r2SCAN run on monoclinic HfO2, Li_Hf, M_tot = 1 μ_B at q = -2, M_tot = 0 μ_B at q = -3 (remark: one charge is never the lowest (negative U); such barriers missed their lab check, and real ones can be far lower) finished: classical capture barrier from the configuration-coordinate curves (electron capture at charge -2) = 1.39 eV